Simulation summary

| Compound | System | Functional | Remark | Pt 4f7/2 core-level binding energy relative to E_F (calibrated against one experimental peak) [eV] | Pt 4f7/2 binding energy shift relative to the substrate peak [eV] | Pt 4f7/2 BE shift from the substrate line (initial-state part only) [eV] | Relaxation contribution to the Pt 4f7/2 chemical shift with respect to the substrate peak [eV] |
|---|---|---|---|---|---|---|---|
| bare Pt(111) | surface Pt atom (bonded to 9 Pt, and to F of the adsorbate; level with the adsorbate-free surface's top heavy atom; one of 2 alike) beside reacted ClF3 (split into ClF (on Pt) and 2 × F (on Pt)), coverage 0.94 per nm² | r²SCAN ΔSCF on r²SCAN+rVV10 geometries | its lab check passed, but had no case like this; other products may be lower | 71.27 | 0.21 | 0.20 | 0.01 |